Relaxed structures from a DFT study of these cases:
- a Si vacancy with added 2 H near the interface of HfSiO4 on Si(001)
- a Si vacancy near the interface of HfSiO4 on Si(001)

They can include metastable forms and reference structures, such as a clean host or a free molecule. Learned potentials proposed many of the starting structures, and made any amorphous part.

A periodic cell (H6Hf19O88Si122, charge -2), relaxed in r2SCAN:
235
Lattice="10.8885 0 0 0 10.8885 0 -1.2979 0.0441 32.6726" pbc="T T T"
O 9.265 1.424 0.13
O 1.231 3.935 0.052
O 3.607 6.81 0.056
Si 4.841 5.768 0.431
Si 5.646 10.241 0.433
Si 0.27 5.215 0.456
Si 8.125 2.494 0.634
Si 7.454 8.647 0.614
Si 10.367 0.342 0.688
Si 2.304 2.882 0.744
Si 2.567 7.919 0.72
Si 9.349 4.175 1.731
Si 6.5 1.232 1.763
Si 6.476 6.865 1.78
Si 3.862 9.527 1.84
Si 3.866 4.147 1.903
Si 9.209 9.563 1.88
Si 1.065 1.407 2.035
Si 1.124 6.72 2.058
Si 7.911 5.483 3.087
Si 5.214 2.681 3.152
Si 10.579 8.167 3.224
Si 2.49 10.881 3.225
Si 7.875 0.018 3.28
Si 10.604 2.838 3.286
Si 5.148 8.144 3.263
Si 2.527 5.424 3.386
Si 6.588 4.081 4.501
Si 3.829 1.378 4.578
Si 9.248 1.419 4.601
Si 9.214 6.809 4.57
Si 1.106 9.519 4.57
Si 6.52 9.518 4.614
Si 1.101 4.093 4.686
Si 3.85 6.827 4.687
Si 10.636 0.026 5.92
Si 5.245 5.433 5.939
Si 5.168 0.008 5.956
Si 2.467 2.704 5.986
Si 7.904 2.761 5.959
Si 10.601 5.481 5.968
Si 2.454 8.192 5.985
Si 7.883 8.159 5.968
Si 1.096 1.35 7.345
Si 6.543 1.369 7.292
Si 3.849 4.097 7.291
Si 9.258 4.111 7.347
Si 1.089 6.83 7.321
Si 9.275 9.542 7.281
Si 6.555 6.792 7.361
Si 3.812 9.553 7.354
Si 5.207 2.747 8.637
Si 2.483 5.468 8.649
Si 7.903 10.883 8.648
Si -0.264 2.733 8.696
Si 7.915 5.449 8.743
Si -0.268 8.188 8.662
Si 5.176 8.173 8.708
Si 2.45 10.898 8.731
Si 3.852 1.426 10.007
Si 9.234 1.353 10.033
Si 1.133 4.117 10.023
Si 6.515 4.072 10.069
Si 3.823 6.792 10.073
Si 9.272 6.865 10.061
Si 1.075 9.507 10.068
Si 6.578 9.524 10.059
Si 5.215 0.073 11.344
Si 7.87 2.688 11.424
Si 2.525 2.792 11.386
Si -0.228 5.489 11.374
Si 5.241 5.493 11.445
Si 2.449 8.155 11.436
Si -0.318 10.867 11.394
Si 7.865 8.118 11.475
Si 1.111 1.386 12.61
Si 3.805 9.653 12.646
Si 9.274 4.105 12.663
Si 3.868 4.143 12.822
Si 1.092 6.803 12.844
Si 9.204 9.543 12.819
Si 6.515 1.338 12.865
Si 6.411 6.916 12.888
H 4.757 8.986 13.563
Si -0.225 2.734 13.919
Si 2.454 0.088 13.993
Si 7.858 5.423 13.96
Si 5.171 2.748 14.235
Si 2.468 5.443 14.23
Si -0.311 8.179 14.174
Si 7.813 10.816 14.277
H 4.432 7.64 14.56
Si 9.328 1.425 15.278
Si 1.043 4.012 15.401
Si 9.065 6.822 15.406
Si 1.192 9.585 15.388
Si 3.711 1.369 15.522
Si 6.647 4.09 15.523
Si 3.824 6.809 15.626
Si 6.463 9.477 15.692
Si -0.511 5.304 16.549
Si -0.097 0.204 16.607
Si 5.679 5.88 16.69
Si 8.37 2.968 16.757
Si 2.776 8.551 16.819
Si 4.976 10.783 16.84
Si 2.037 2.449 16.872
Si 7.307 7.616 16.854
O 9.372 4.199 17.245
O 0.925 1.281 17.416
O 3.854 9.666 17.612
H 10.032 10.331 17.628
O 0.314 6.167 17.668
O 5.3 0.893 18.138
O 8.2 2.073 18.095
H 5.321 5.469 18.073
O 2.056 8.238 18.281
O 2.379 3.011 18.366
O 7.627 7.504 18.497
Hf 0.561 7.183 19.272
Si 4.744 1.032 19.626
O 3.113 0.67 19.671
O -0.341 0.479 19.844
O 9.897 8.578 19.772
Hf 3.172 9.43 19.805
Hf 8.809 1.755 19.932
Hf 1.484 2.107 19.924
O 9.791 5.902 20.012
O -0.157 3.27 20.135
O 4.118 7.754 20.13
O 7.497 0.409 20.307
O 5.056 2.466 20.285
O 4.287 5.067 20.266
O 1.901 6.272 20.323
Hf 8.227 7.307 20.328
O 1.259 9.262 20.333
O 8.289 3.661 20.473
Si -0.245 9.865 20.496
O 5.178 10.558 20.474
Si 9.688 4.405 20.717
Si 3.466 6.388 20.744
Si 4.18 3.64 21.017
O 2.643 3.184 21.085
O 7.571 8.998 21.259
Si 6.599 10.376 21.419
O 7.022 6.239 21.662
O 1.348 0.973 21.903
O 9.304 1.684 22.125
O 3.146 9.777 22.067
O -0.651 9.92 22.062
O 9.945 4.744 22.296
O 3.561 6.575 22.332
O 9.266 7.375 22.375
O 4.843 3.915 22.513
O 5.713 9.248 22.599
Si 2.636 0.31 22.707
O 6.888 0.558 22.656
O 3.805 1.369 22.931
Si 7.979 1.671 23.122
Si 9.631 6.039 23.227
Hf 7.312 8.013 23.172
Hf -0.211 0.418 23.293
Hf 6.514 5.07 23.299
Hf 4.084 8.219 23.287
O 7.246 3.09 23.378
O 5.704 6.969 23.882
O 2.036 8.002 24.022
O 8.222 5.871 24.058
O 1.828 10.913 24.106
Hf 4.595 2.678 24.184
O 0.01 6.176 24.205
O 8.863 1 24.36
O 7.816 9.123 24.671
Si 1.312 6.822 24.887
O 5.668 1.279 25.023
O -0.256 10.029 24.95
O 5.614 4.395 25.184
O 2.421 5.675 25.221
O 3.949 9.203 25.16
O 3.028 3.124 25.319
Hf 1.717 9.441 25.7
Hf 8.84 10.319 25.777
Si 2.531 4.39 26.199
O 0.94 7.687 26.207
Si 5.897 1.082 26.584
Si 4.513 9.251 26.681
O 7.435 0.673 26.931
O 1.073 4.259 26.931
O -1.061 1.179 26.955
O 5.641 8.146 27.052
O 5.058 10.707 27.089
Hf 5.709 4.41 27.2
O 1.209 10.633 27.212
O 5.608 2.48 27.308
O 3.586 4.611 27.445
O 8.983 9.183 27.404
O 3.155 9.085 27.53
O 7.632 4.697 27.728
Si 0.205 0.77 27.816
O 1.128 2.007 28.401
O 5.2 6.13 28.645
Si 5.804 7.639 28.61
Hf 8.409 1.083 28.677
Hf 0.604 4.087 28.777
O 9.574 3.197 28.891
Si 8.48 8.885 28.899
Si 8.65 4.588 28.98
O -0.921 5.601 29.05
O 7.391 7.67 28.979
O 3.538 0.84 29.055
O -0.585 0.286 29.181
O 7.843 10.254 29.475
Si 2.311 1.688 29.577
O 5.25 3.792 29.555
O 1.623 5.708 29.636
O 4.917 8.555 29.582
Hf 3.688 5.035 29.695
Hf 3.358 9.768 29.655
O 7.179 2.067 29.781
O -1.08 8.495 29.816
O 2.411 3.301 29.89
O 1.627 8.766 29.924
O 7.725 4.546 30.323
Si 6.553 3.391 30.432
Hf 0.185 7.007 30.4
O 1.579 0.663 30.61
Hf 0.203 10.089 30.74
O 3.868 10.257 31.549
O 3.985 5.381 31.58
O -0.94 6.085 31.715
H 6.585 8.294 31.915
O 6.128 3.183 31.966
O -1.036 10.782 32.038
O 0.411 8.412 32.053
H 1.715 2.229 32.324

A periodic cell (H6Hf19O88Si122, charge -1, net moment 1 μB), relaxed in r2SCAN:
235
Lattice="10.8885 0 0 0 10.8885 0 -1.2979 0.0441 32.6726" pbc="T T T"
O 9.251 1.424 0.13
O 1.215 3.936 0.052
O 3.597 6.812 0.061
Si 0.258 5.221 0.447
Si 4.832 5.77 0.427
Si 5.635 10.243 0.431
Si 8.112 2.496 0.628
Si 7.44 8.646 0.609
Si 10.355 0.343 0.681
Si 2.289 2.883 0.738
Si 2.556 7.922 0.716
Si 9.337 4.177 1.723
Si 6.488 1.233 1.756
Si 6.461 6.867 1.778
Si 3.849 9.528 1.838
Si 3.853 4.147 1.895
Si 9.196 9.563 1.872
Si 1.05 1.409 2.031
Si 1.111 6.722 2.052
Si 5.198 2.68 3.142
Si 7.896 5.483 3.077
Si 10.564 8.167 3.214
Si 2.474 10.881 3.217
Si 7.861 0.018 3.27
Si 10.588 2.84 3.278
Si 5.131 8.145 3.262
Si 2.513 5.424 3.377
Si 6.572 4.08 4.487
Si 3.812 1.378 4.566
Si 9.232 1.418 4.589
Si 9.198 6.809 4.556
Si 1.088 9.52 4.559
Si 6.503 9.521 4.606
Si 1.087 4.095 4.674
Si 3.833 6.826 4.684
Si 5.148 0.009 5.946
Si 10.619 0.026 5.908
Si 7.886 2.76 5.944
Si 5.227 5.426 5.928
Si 2.449 2.703 5.972
Si 10.583 5.48 5.951
Si 2.433 8.193 5.975
Si 7.865 8.157 5.952
Si 1.078 1.351 7.33
Si 6.526 1.372 7.281
Si 3.831 4.091 7.28
Si 9.248 4.104 7.328
Si 1.065 6.828 7.305
Si 6.54 6.787 7.343
Si 9.251 9.542 7.262
Si 3.791 9.555 7.341
Si 5.179 2.731 8.632
Si 2.452 5.457 8.627
Si -0.29 8.193 8.64
Si 7.888 10.89 8.631
Si 2.429 0.014 8.718
Si -0.28 2.73 8.685
Si 7.902 5.442 8.719
Si 5.159 8.167 8.681
Si 3.828 1.417 10.015
Si 9.218 1.353 10.024
Si 6.521 4.046 10.039
Si 1.117 4.107 10.016
Si 3.779 6.804 10.032
Si 9.277 6.841 10.034
Si 1.04 9.519 10.042
Si 6.545 9.536 10.027
Si 5.187 0.053 11.35
Si 7.856 2.67 11.428
Si 2.5 2.786 11.395
Si 5.145 5.412 11.359
Si -0.23 5.481 11.375
Si 2.396 8.157 11.394
Si 7.911 8.178 11.403
Si -0.332 10.879 11.393
Si 1.103 1.375 12.629
Si 3.755 9.619 12.624
Si 9.295 4.069 12.653
Si 6.598 6.684 12.659
Si 3.834 4.136 12.844
Si 1.091 6.803 12.835
Si 9.205 9.55 12.83
Si 6.488 1.321 12.861
H 4.6 8.822 13.533
H 5.79 7.453 13.635
Si -0.203 2.739 13.949
Si 2.433 0.054 14.005
Si 7.917 5.34 14.025
Si 5.156 2.734 14.236
Si 2.556 5.568 14.246
Si -0.312 8.17 14.168
Si 7.766 10.784 14.272
Si 9.296 1.407 15.266
Si 1.103 4.075 15.395
Si 9.078 6.823 15.423
Si 1.174 9.555 15.408
Si 3.685 1.363 15.516
Si 6.616 4.066 15.557
Si 3.983 7.012 15.554
Si 6.401 9.409 15.734
Si -0.125 0.192 16.59
Si -0.487 5.303 16.558
Si 5.649 5.869 16.708
Si 8.371 2.949 16.767
Si 2.781 8.531 16.83
Si 2.019 2.458 16.872
Si 7.313 7.547 16.901
Si 4.923 10.785 16.865
O 9.395 4.174 17.209
O 0.89 1.295 17.346
O 3.82 9.688 17.626
H 10.004 10.342 17.629
O 0.3 6.174 17.685
O 5.315 0.885 18.136
O 8.213 2.058 18.1
H 5.268 5.435 18.078
O 2.068 8.221 18.294
O 2.364 2.986 18.37
O 7.652 7.504 18.521
Hf 0.575 7.181 19.298
Si 4.759 1.032 19.634
O 3.128 0.675 19.677
O -0.319 0.477 19.846
O 9.909 8.579 19.784
Hf 3.18 9.432 19.836
Hf 8.83 1.747 19.949
Hf 1.504 2.119 19.976
O 9.806 5.9 20.033
O 4.136 7.756 20.128
O -0.137 3.276 20.161
O 7.514 0.402 20.311
O 5.075 2.471 20.275
O 4.317 5.072 20.27
O 1.923 6.264 20.332
O 1.267 9.25 20.347
Hf 8.246 7.305 20.37
O 8.304 3.655 20.466
Si -0.233 9.864 20.508
O 5.195 10.56 20.479
Si 9.697 4.403 20.738
Si 3.489 6.389 20.75
Si 4.215 3.647 21.026
O 2.674 3.2 21.103
O 7.587 9.001 21.279
Si 6.613 10.379 21.436
O 7.038 6.238 21.677
O 1.366 0.976 21.909
O 9.321 1.683 22.123
O 3.158 9.779 22.069
O -0.637 9.925 22.073
O 9.937 4.741 22.318
O 3.584 6.578 22.336
O 9.28 7.378 22.384
O 4.873 3.912 22.521
O 5.725 9.258 22.611
Si 2.652 0.311 22.718
O 6.901 0.578 22.659
O 3.819 1.372 22.932
Si 8 1.682 23.127
Si 9.64 6.044 23.246
Hf 7.323 8.019 23.197
Hf -0.197 0.418 23.31
Hf 6.533 5.067 23.326
Hf 4.101 8.218 23.304
O 7.294 3.112 23.383
O 5.715 6.978 23.899
O 2.052 8.006 24.029
O 8.231 5.898 24.081
O 1.84 10.916 24.113
Hf 4.583 2.687 24.198
O 0.026 6.18 24.211
O 8.883 1.008 24.363
O 7.819 9.144 24.68
Si 1.327 6.827 24.894
O 5.674 1.299 25.024
O -0.245 10.033 24.959
O 5.615 4.397 25.187
O 2.434 5.678 25.226
O 3.959 9.214 25.165
O 3.016 3.124 25.33
Hf 1.729 9.443 25.715
Hf 8.85 10.331 25.791
Si 2.527 4.395 26.207
O 0.953 7.689 26.214
Si 5.903 1.096 26.586
Si 4.523 9.263 26.686
O 7.441 0.685 26.931
O 1.067 4.273 26.935
O -1.057 1.187 26.957
O 5.649 8.159 27.06
O 5.062 10.722 27.088
Hf 5.709 4.42 27.21
O 1.208 10.632 27.226
O 5.611 2.491 27.312
O 8.982 9.188 27.409
O 3.583 4.614 27.453
O 3.162 9.096 27.53
O 7.63 4.708 27.736
Si 0.208 0.778 27.821
O 1.132 2.016 28.4
O 5.194 6.142 28.647
Si 5.803 7.65 28.617
Hf 8.409 1.096 28.682
Hf 0.602 4.094 28.78
O 9.572 3.206 28.896
Si 8.475 8.895 28.904
Si 8.648 4.597 28.987
O 7.388 7.679 28.992
O 3.541 0.848 29.059
O -0.922 5.611 29.055
O -0.587 0.3 29.187
O 7.842 10.266 29.477
Si 2.313 1.696 29.578
O 5.249 3.804 29.552
O 1.621 5.716 29.638
O 4.913 8.566 29.587
Hf 3.683 5.044 29.693
Hf 3.352 9.775 29.651
O 7.176 2.076 29.787
O -1.083 8.506 29.819
O 2.41 3.308 29.895
O 1.621 8.771 29.923
O 7.724 4.554 30.331
Si 6.55 3.401 30.432
Hf 0.18 7.014 30.393
O 1.58 0.669 30.608
Hf 0.202 10.097 30.737
O 3.983 5.386 31.582
O 3.856 10.261 31.552
O -0.947 6.095 31.715
H 6.57 8.288 31.913
O 6.116 3.191 31.966
O -1.04 10.786 32.038
O 0.405 8.42 32.054
H 1.699 2.225 32.321

A periodic cell (H6Hf19O88Si122, charge -1, net moment 1 μB), relaxed in r2SCAN:
235
Lattice="10.8885 0 0 0 10.8885 0 -1.2979 0.0441 32.6726" pbc="T T T"
O 9.244 1.421 0.127
O 1.205 3.933 0.052
O 3.587 6.808 0.057
Si 0.249 5.218 0.447
Si 4.822 5.767 0.426
Si 5.624 10.238 0.432
Si 8.104 2.493 0.624
Si 7.431 8.643 0.611
Si 10.349 0.339 0.677
Si 2.279 2.879 0.738
Si 2.547 7.92 0.713
Si 9.327 4.173 1.724
Si 6.48 1.23 1.756
Si 6.452 6.863 1.78
Si 3.841 9.522 1.843
Si 3.844 4.143 1.894
Si 9.189 9.561 1.871
Si 1.041 1.404 2.032
Si 1.102 6.721 2.05
Si 5.188 2.676 3.144
Si 7.885 5.478 3.082
Si 10.556 8.165 3.216
Si 2.463 10.876 3.223
Si 7.855 0.016 3.271
Si 10.579 2.835 3.281
Si 5.124 8.138 3.268
Si 2.504 5.421 3.376
Si 6.561 4.074 4.494
Si 3.804 1.374 4.572
Si 9.224 1.414 4.597
Si 9.188 6.807 4.559
Si 1.077 9.515 4.567
Si 6.498 9.519 4.609
Si 1.081 4.09 4.677
Si 3.825 6.815 4.688
Si 10.608 0.021 5.921
Si 5.211 5.411 5.942
Si 2.441 2.697 5.981
Si 7.875 2.755 5.951
Si 10.576 5.478 5.952
Si 2.43 8.188 5.978
Si 7.857 8.155 5.959
Si 5.143 10.895 5.953
Si 1.076 1.342 7.342
Si 6.517 1.369 7.295
Si 3.824 4.068 7.307
Si 9.239 4.103 7.327
Si 1.064 6.822 7.306
Si 6.521 6.788 7.343
Si 9.239 9.538 7.282
Si 3.787 9.55 7.348
Si 2.446 5.453 8.636
Si -0.275 8.196 8.646
Si -0.291 2.727 8.683
Si 5.163 2.695 8.674
Si 7.884 5.443 8.71
Si 5.149 8.165 8.696
Si 2.435 10.897 8.733
Si 7.864 10.882 8.654
Si 9.208 1.353 10.023
Si 1.109 4.097 10.016
Si 6.507 4.052 10.042
Si 3.76 6.811 10.047
Si 9.269 6.844 10.006
Si 3.845 1.345 10.084
Si 1.066 9.51 10.064
Si 6.511 9.541 10.065
Si -0.268 5.474 11.346
Si 7.829 2.663 11.42
Si 2.504 2.771 11.386
Si 5.137 5.428 11.366
Si 7.928 8.191 11.381
Si -0.313 10.891 11.378
Si 2.418 8.164 11.453
Si 5.105 10.797 11.505
Si 1.136 1.352 12.635
Si 9.278 4.06 12.638
Si 6.62 6.708 12.635
Si 3.811 4.145 12.832
Si 1.037 6.795 12.795
Si 9.225 9.57 12.807
Si 6.449 1.33 12.852
Si 3.832 9.335 12.925
H 5.835 7.547 13.569
Si -0.168 2.768 13.921
Si 7.907 5.345 14.016
Si 2.442 10.878 14.005
Si 7.875 0.035 14.225
Si 5.136 2.764 14.237
Si 2.479 5.561 14.199
Si -0.316 8.191 14.155
H 5.668 9.031 14.899
Si 3.852 7.218 15.196
Si 9.31 1.547 15.277
Si 1.079 4.09 15.408
Si 9.078 6.841 15.388
Si 1.09 9.618 15.442
Si 3.645 1.38 15.486
Si 6.542 4.162 15.566
Si 6.647 9.67 15.849
Si 5.52 6.108 16.462
Si -0.181 0.278 16.616
Si -0.508 5.337 16.556
Si 8.311 3.05 16.783
Si 2.739 8.564 16.766
Si 2.012 2.478 16.875
Si 7.335 7.595 16.855
Si 4.904 10.87 16.864
O 9.346 4.256 17.246
O 0.878 1.329 17.398
O 3.846 9.697 17.549
H 9.9 10.45 17.635
O 0.3 6.221 17.656
H 4.999 5.824 17.831
O 5.301 0.942 18.138
O 8.176 2.103 18.083
O 2.133 8.196 18.268
O 2.392 3.007 18.364
O 7.633 7.486 18.475
Hf 0.588 7.208 19.276
Si 4.746 1.052 19.638
O 3.122 0.678 19.658
O -0.334 0.49 19.828
O 9.9 8.589 19.751
Hf 3.194 9.431 19.805
Hf 8.819 1.764 19.925
Hf 1.495 2.124 19.945
O 9.812 5.914 20.003
O -0.142 3.285 20.124
O 4.15 7.769 20.142
O 7.508 0.41 20.281
O 5.07 2.481 20.288
O 4.313 5.08 20.252
O 1.924 6.286 20.322
Hf 8.238 7.301 20.335
O 1.263 9.266 20.278
O 8.304 3.673 20.447
Si -0.24 9.875 20.476
O 5.192 10.565 20.451
Si 9.701 4.418 20.709
Si 3.49 6.397 20.742
Si 4.199 3.661 21.018
O 2.659 3.208 21.084
O 7.581 9.002 21.241
Si 6.612 10.383 21.41
O 7.035 6.242 21.647
O 1.361 0.983 21.883
O 3.148 9.783 22.035
O -0.626 9.92 22.045
O 9.315 1.686 22.095
O 9.946 4.751 22.287
O 3.578 6.574 22.33
O 9.276 7.382 22.346
O 4.856 3.927 22.514
O 6.9 0.582 22.631
O 5.724 9.266 22.584
Si 2.646 0.316 22.691
O 3.814 1.377 22.911
Si 7.997 1.687 23.103
Si 9.641 6.053 23.214
Hf 7.322 8.025 23.166
Hf -0.199 0.419 23.286
Hf 6.529 5.071 23.308
Hf 4.098 8.225 23.281
O 7.293 3.119 23.354
O 5.716 6.986 23.873
O 8.231 5.905 24.048
O 2.052 8.012 24.007
O 1.836 10.918 24.085
Hf 4.569 2.695 24.185
O 0.023 6.195 24.182
O 8.881 1.012 24.338
O 7.826 9.149 24.648
Si 1.324 6.834 24.872
O -0.248 10.04 24.936
O 5.671 1.31 25.003
O 3.959 9.214 25.145
O 5.614 4.401 25.17
O 2.424 5.681 25.211
O 3.006 3.129 25.319
Hf 1.728 9.45 25.696
Hf 8.848 10.334 25.772
Si 2.518 4.401 26.197
O 0.948 7.698 26.191
Si 5.899 1.101 26.566
Si 4.518 9.266 26.67
O 7.437 0.69 26.91
O -1.061 1.187 26.942
O 1.06 4.279 26.926
O 5.643 8.16 27.046
O 5.057 10.727 27.064
Hf 5.703 4.424 27.198
O 1.204 10.64 27.202
O 5.604 2.494 27.294
O 3.578 4.619 27.439
O 8.977 9.188 27.389
O 3.155 9.102 27.512
O 7.623 4.709 27.726
Si 0.203 0.78 27.807
O 1.127 2.018 28.389
O 5.189 6.143 28.637
Si 5.798 7.651 28.603
Hf 8.404 1.096 28.666
Hf 0.595 4.096 28.773
O 9.566 3.205 28.883
Si 8.473 8.894 28.886
Si 8.641 4.596 28.978
O -0.929 5.609 29.048
O 7.384 7.68 28.973
O 3.535 0.847 29.05
O -0.591 0.298 29.171
O 5.244 3.805 29.542
O 7.837 10.265 29.457
Si 2.307 1.696 29.568
O 1.614 5.717 29.632
O 4.909 8.569 29.573
Hf 3.347 9.776 29.648
Hf 3.678 5.045 29.689
O 7.169 2.074 29.771
O -1.088 8.506 29.804
O 2.405 3.309 29.885
O 1.616 8.774 29.913
O 7.717 4.551 30.321
Si 6.544 3.397 30.422
Hf 0.172 7.014 30.391
O 1.573 0.67 30.598
Hf 0.194 10.098 30.729
O 3.847 10.255 31.55
O 3.974 5.385 31.578
O -0.952 6.092 31.711
H 6.558 8.285 31.914
O 6.112 3.184 31.956
O 0.4 8.42 32.046
O -1.048 10.786 32.03
H 1.687 2.222 32.319

A periodic cell (H6Hf19O88Si122), relaxed in r2SCAN:
235
Lattice="10.8885 0 0 0 10.8885 0 -1.2979 0.0441 32.6726" pbc="T T T"
O 9.241 1.394 0.135
O 1.2 3.906 0.063
O 3.587 6.784 0.073
Si 4.823 5.742 0.432
Si 5.622 10.211 0.446
Si 0.25 5.197 0.45
Si 8.102 2.469 0.626
Si 7.428 8.613 0.621
Si 10.349 0.314 0.68
Si 2.274 2.851 0.744
Si 2.546 7.898 0.719
Si 9.327 4.146 1.732
Si 6.479 1.205 1.762
Si 6.45 6.834 1.792
Si 3.843 4.114 1.897
Si 3.841 9.488 1.861
Si 9.188 9.534 1.875
Si 1.038 1.376 2.041
Si 1.101 6.697 2.056
Si 5.184 2.647 3.149
Si 7.882 5.447 3.091
Si 10.551 8.137 3.221
Si 2.459 10.846 3.232
Si 10.576 2.805 3.291
Si 5.124 8.1 3.285
Si 7.853 10.875 3.276
Si 2.501 5.39 3.378
Si 6.556 4.042 4.503
Si 3.801 1.344 4.578
Si 9.221 1.382 4.606
Si 9.184 6.779 4.564
Si 1.072 9.484 4.575
Si 6.498 9.489 4.618
Si 1.08 4.061 4.683
Si 3.822 6.77 4.705
Si 10.602 10.876 5.934
Si 2.437 2.665 5.989
Si 7.869 2.722 5.959
Si 5.204 5.359 5.966
Si 10.573 5.45 5.954
Si 7.854 8.123 5.969
Si 2.429 8.155 5.981
Si 5.14 10.865 5.957
Si 1.071 1.313 7.35
Si 6.513 1.333 7.306
Si 3.821 4.004 7.344
Si 9.234 4.076 7.326
Si 1.065 6.789 7.306
Si 6.51 6.758 7.347
Si 3.783 9.521 7.349
Si 9.234 9.505 7.299
Si 2.438 5.415 8.64
Si -0.268 8.163 8.649
Si 5.16 2.615 8.725
Si -0.299 2.699 8.683
Si 7.874 5.412 8.704
Si 5.139 8.139 8.7
Si 2.432 10.863 8.739
Si 7.854 10.853 8.67
Si 9.199 1.333 10.027
Si 6.504 4.02 10.043
Si 1.104 4.059 10.017
Si 3.749 6.782 10.042
Si 9.267 6.812 9.989
Si 1.056 9.498 10.07
Si 6.505 9.499 10.083
Si 3.831 1.248 10.159
Si -0.297 5.43 11.328
Si 7.819 2.638 11.426
Si 2.501 2.743 11.398
Si 5.136 5.41 11.351
Si 2.374 8.103 11.449
Si 7.953 8.172 11.367
Si -0.319 10.883 11.383
Si 5.124 10.684 11.621
Si 1.124 1.342 12.647
Si 9.266 4.038 12.643
Si 6.635 6.692 12.595
Si 3.804 4.144 12.817
Si 0.969 6.771 12.775
Si 9.216 9.575 12.809
Si 6.439 1.324 12.881
Si 3.701 9.215 13.055
H 5.882 7.579 13.512
Si -0.147 2.796 13.938
Si 7.9 5.346 14.007
Si 2.463 5.59 14.146
Si 2.392 10.883 14.069
Si 7.905 0.078 14.235
Si 5.12 2.785 14.239
Si -0.34 8.197 14.157
H 5.74 9.114 14.868
Si 3.803 7.403 15.01
Si 9.283 1.628 15.287
Si 1.083 4.147 15.426
Si 9.043 6.863 15.377
Si 3.628 1.42 15.493
Si 0.993 9.662 15.484
Si 6.496 4.225 15.559
Si 6.67 9.745 15.868
Si 5.485 6.266 16.29
Si -0.251 0.35 16.644
Si -0.531 5.385 16.556
Si 8.272 3.117 16.808
Si 2.713 8.677 16.753
Si 4.907 0.047 16.866
Si 1.999 2.516 16.891
Si 7.328 7.654 16.852
O 9.332 4.303 17.253
O 0.856 1.373 17.384
H 4.703 6.057 17.549
O 3.839 9.762 17.522
O 0.288 6.284 17.626
H 9.821 10.538 17.663
O 5.312 0.987 18.142
O 8.153 2.149 18.087
O 2.186 8.165 18.221
O 2.397 3.027 18.374
O 7.608 7.488 18.462
Hf 0.605 7.238 19.266
Si 4.757 1.081 19.646
O 3.135 0.705 19.659
O 9.904 8.61 19.731
O -0.328 0.514 19.821
Hf 3.224 9.458 19.838
Hf 8.823 1.785 19.933
Hf 1.51 2.153 19.979
O 9.832 5.938 19.988
O -0.128 3.309 20.12
O 4.179 7.788 20.117
O 4.336 5.099 20.235
O 1.271 9.285 20.21
O 7.511 0.429 20.273
O 5.086 2.505 20.298
O 1.947 6.314 20.298
Hf 8.242 7.311 20.334
O 8.318 3.699 20.439
O 5.199 10.582 20.443
Si -0.233 9.894 20.457
Si 9.716 4.443 20.702
Si 3.515 6.419 20.723
Si 4.221 3.69 21.025
O 2.678 3.244 21.096
O 7.592 9.018 21.231
Si 6.623 10.396 21.409
O 7.05 6.257 21.639
O 1.378 1.002 21.879
O 3.149 9.794 22.016
O -0.589 9.926 22.029
O 9.324 1.692 22.083
O 9.96 4.774 22.278
O 3.598 6.598 22.308
O 9.289 7.4 22.328
O 4.874 3.95 22.518
O 6.913 0.594 22.628
O 5.731 9.278 22.574
Si 2.661 0.331 22.689
O 3.834 1.385 22.9
Si 8.014 1.695 23.103
Si 9.658 6.076 23.205
Hf 7.337 8.038 23.163
Hf -0.184 0.419 23.29
Hf 6.55 5.076 23.322
Hf 4.12 8.227 23.293
O 7.319 3.132 23.35
O 5.729 6.998 23.872
O 8.248 5.935 24.04
O 2.078 8.015 24.007
O 1.851 0.035 24.078
Hf 4.579 2.705 24.189
O 0.039 6.216 24.17
O 8.902 1.017 24.33
O 7.839 9.166 24.636
Si 1.342 6.84 24.87
O -0.233 10.043 24.93
O 5.68 1.319 25
O 3.976 9.223 25.149
O 5.631 4.407 25.166
O 2.432 5.679 25.209
O 3.016 3.131 25.318
Hf 1.749 9.452 25.703
Hf 8.865 10.338 25.777
Si 2.525 4.402 26.2
O 0.965 7.703 26.188
Si 5.911 1.105 26.563
Si 4.533 9.271 26.676
O 7.45 0.695 26.903
O -1.05 1.181 26.942
O 1.067 4.276 26.928
O 5.652 8.16 27.049
O 5.072 10.732 27.065
Hf 5.712 4.427 27.206
O 1.209 10.635 27.203
O 5.613 2.499 27.291
O 3.585 4.618 27.441
O 8.984 9.182 27.384
O 3.166 9.107 27.513
O 7.63 4.706 27.734
Si 0.212 0.776 27.811
O 1.138 2.011 28.391
O 5.194 6.14 28.641
Si 5.805 7.648 28.608
Hf 8.41 1.093 28.667
Hf 0.603 4.087 28.774
O 9.572 3.197 28.886
Si 8.48 8.887 28.883
Si 8.648 4.588 28.986
O 7.391 7.674 28.974
O 3.547 0.838 29.06
O -0.923 5.601 29.055
O -0.585 0.293 29.174
O 5.252 3.801 29.544
O 7.845 10.26 29.452
Si 2.317 1.688 29.572
O 1.62 5.708 29.637
O 4.916 8.567 29.576
Hf 3.683 5.038 29.693
Hf 3.351 9.768 29.657
O 7.172 2.065 29.773
O -1.081 8.498 29.803
O 2.413 3.301 29.889
O 1.619 8.762 29.916
O 7.725 4.539 30.33
Si 6.549 3.387 30.426
Hf 0.174 7.001 30.393
O 1.58 0.657 30.597
Hf 0.199 10.086 30.728
O 3.978 5.368 31.586
O 3.84 10.233 31.567
O -0.945 6.074 31.72
H 6.552 8.252 31.924
O 6.116 3.167 31.96
O -1.042 10.765 32.037
O 0.408 8.405 32.052
H 1.679 2.189 32.325
